## Cu3Au-type InMg3
the RPA on formation and cohesion (on PBEsol's orbitals) results
RPA atomization energy per atom: 1.71 eV per atom

## Fe4MnTiSi2 [P4/mmm, #123]
GGA-PBE results
magnetic moment per atom: 0.38 μB per atom

## MnMgCs2F6 [P4/mmm, #123], transition: Néel
r2SCAN+U fit to orders results
Curie-Weiss temperature from energy mapping: -29 K
magnon bandwidth W from a fit to the energies of magnetic configurations: 3 meV
magnon velocity vm by energy-mapping analysis: 1.9 km/s

## Sr2SiO3Br2 [I4/m, #87]
r²SCAN results
magnetic moment per atom: 0.00 μB per atom

## Ra2RbSbBr2 [P63/mmc, #194]
r2SCAN+rVV10 results
magnetic moment per atom: 0.00 μB per atom

## NbK2H6 [P-62m, #189]
r²SCAN results
formation energy per atom: -0.23 eV per atom

## LaNaB8 [Cmmm, #65]
GGA-PBE results
modulus of elasticity in shear: 112 GPa
Young's modulus E: 268 GPa

## TaSbO3 [P1, #1], no spin
r2SCAN+D4 results
calculated minimum direct band gap: 0.91 eV